Computed values

r²SCAN + T-matrix and Boltzmann transport gives an interstitial N atom (N(i)) in corundum (Al2O3) (+3 charge state, excluding phonon scattering by free carriers, isotropic average) (remark: this method missed its lab check on dopants that give free carriers; the defect's scattering is probably a little low) a κL at room temperature with 1 × 10¹⁷ defects/cm³ of 39.5 W/m·K, a phononic thermal conductivity at room temperature with 1 × 10¹⁸ defects per cubic centimeter of 39.3 W/m·K, a κph (T = 300 K, n_def = 1 × 10¹⁹ cm⁻³) of 37.6 W/m·K, a lattice thermal conductivity κL (300 K, 1e20 defects/cm³) of 28.4 W/m·K and a lattice thermal conductivity κL (300 K, 1e21 defects/cm³) of 14.5 W/m·K. rev-vdW-DF2 predicts that the band of the Si-O stretch of OH bonded to Si (mixed with the motion of the slab's own bonds; bend of OH bonded to Si; the higher in wavenumber of 2 such; 2 modes per cell) at the reacting site before the step O-MoCl4* + N2H4 → O-MoCl3(NHNH2)* + HCl (earlier: MoCl5 binds at O-H and loses Cl as HCl) on Q³ α-cristobalite SiO2(101) surface (4.9 SiOH nm⁻²) (cell area 1.6 nm²) (remark: such values missed their lab check in r2SCAN+rVV10) has an intensity-weighted mean harmonic frequency of 947 cm-1. PBEsol with spin–orbit coupling + Landauer transport predicts that H-decorated Σ3 (111)[1-10] STGB of BCC W (interstitial, 2.87 solute atoms/nm²) (remark: the same calculation in r2SCAN missed its lab check on pure metals' clean boundaries; may not be converged) has a solute-induced increase in specific grain boundary resistance of 0.050 fΩ m², an area-normalized resistance of 1.50 fΩ m², a ⟨R⟩, average electron reflection probability of 54.2 % and a conductance per area from the Landauer formula of 0.3621 ×10¹⁵ S/m². HSE06 predicts that a substitutional Ga impurity at the Zr site (GaZr) in baddeleyite (ZrO2) (charge +2, spin 3/2, about C1 symmetry, nucleus: Ga with 5 O at 1.87 to 2.17 Å, part of the defect, 2.17 Å from the atom with the most spin) (remark: a lower, rearranged state exists; the isotropic part lacks core polarization) has a ⁶⁹Ga isotropic hyperfine coupling of -36.1 MHz and a ⁶⁹Ga anisotropic hyperfine parameter b (A∥ = a + 2b) of 0.41 MHz.